Calculated properties

Task: estimate the r2SCAN+rVV10 with HSE06 band edges result for a Cl atom occupying a Se lattice site (ClSe) in BaSe2 [C2/c, #15].
Answer: transition level (1-/1+) above E_v 0.62 eV and transition level (1-/1+) below E_c 1.02 eV

Task: estimate the r2SCAN+rVV10 with HSE06 band edges result for a Se vacancy defect (VSe) in ordered Cd0.5Zn0.5Se [I-42d, #122] (remark: further charges may be stable).
Answer: transition level (0/2+) above E_v 0.92 eV and transition level (0/2+) below E_c 0.98 eV

Q: What does r2SCAN with HSE06 band edges give for Si on Be's site in BeSiAsP [I212121] (remark: further charges may be stable)?
A: The double donor level (1+/2+) above E_v is 1.35 eV, the double donor level (1+/2+) below E_c is 0.18 eV, the donor level (0/1+) above E_v is 1.48 eV and the donor level (0/1+) below E_c is 0.05 eV.

Task: estimate the hybrid DFT (HSE06) result for a S self-interstitial (S_i) in ordered SrSe0.75S0.25 [R-3m, #166] (remark: further charges may be stable).
Answer: transition level (2-/0) above E_v 2.79 eV and transition level (2-/0) below E_c 0.30 eV